Calculations on the reaction ZnEt2 → ZnEt* + Et* (dissociative adsorption) on Mo(110), with half a layer of O in threefold hollows (2×1) (1.12 nm² cell) with r2SCAN+rVV10 yield a zero-point correction to the activation barrier (from the adsorbed state) of -0.01 eV, a zero-point correction to the transition-state energy (relative to the separated reactants) of -0.03 eV, a zero-point correction to the adsorption energy before reaction of -0.02 eV and a zero-point correction to the reaction energy (from the separated reactants to the product) of 0.02 eV.
With r2SCAN+rVV10 on rescaled rev-vdW-DF2 geometries, we obtain for the IrSi(011) slab with one Ga atom substituted at the Ir site 0.8 Å below its Si-terminated surface (c > a > b cell setting, Ga does not stay on the site when relaxed) (remark: the same calculation in rev-vdW-DF2 missed its lab check on pure metals; reference state: a whole plane shifted sideways, so it may depend on the slab's size) a segregation energy (from the like site 3.5 Å deep, negative if this site is favored) of -0.40 eV.